Computed values

- Ga7NP2As4 (P1), neutral Ga vacancy (site 3 of 7), 28-atom cell, from the pure elements: r2SCAN meta-GGA defect formation energy 3.73 eV
- Li2Ba2PSb (P-6m2), (11-20) surface, 7.0 Å film: r²SCAN+D4 ionization energy 2.98 eV
- NbW3Se7Te (No. 156): HSE06+D3(BJ) density of states within about 0.4 eV of the Fermi level 0.221 states/eV per atom
- Sn5GeSi5C (No. 8): GFN1-xTB (tight binding) (remark: doubtful: it includes the strain energy of another functional's geometry) energy of mixing from Sn6Si5C and Ge6Si5C in the Cm structure -56.32 meV/atom
- HfMnIr2 (No. 225), point defect Rh_Ir, 1 in 16: vdW-DF2 density of states within about 0.4 eV of the Fermi level 0.505 states/eV per atom, spin polarisation near the Fermi level -23.17 %, net spin moment of the cell 38.5 μB, largest spin moment on one atom 3.731 μB
- (010) Ba2PtAuAl4 surface (No. 38), 4.3 Å film: r2SCAN meta-GGA density of states within about 0.2 eV of the Fermi level 0.576 states/eV per atom
- Sc4Ir2Si (R-3m), (10-11) surface, 15.4 Å film: r2SCAN meta-GGA surface energy 1.71 J/m2
- (110) MgPd5Al4 surface (No. 123), 4.3 Å film: rev-vdW-DF2 (remark: doubtful) density of states within about 0.2 eV of the Fermi level 0.449 states/eV per atom